compound & space group & case & method & result \\
\hline
Fe14CoPb & Cmmm, No. 65 & - & PBEsol & energy of formation 0.2 eV/atom \\
In3BN2P2 & P3m1, No. 156 & at 6 GPa & r2SCAN & density of states within about 0.2 eV of the Fermi level 0.079 states/eV per atom \\
NaCl-type CrC & - & under biaxial strain of -2% in the (001) plane & r2SCAN & density of states within about 0.2 eV of the Fermi level 0.378 states/eV per atom; mean Fermi velocity 3.224 10⁵ m/s \\
Cd6TiO8 & Fm-3m, No. 225 & at 4 GPa & MGGAC & mean electron mass 0.24 m_e \\